Computed values

[HSE06 hybrid DFT] La2CCl2 (R-3m): computed band gap = 1.18 eV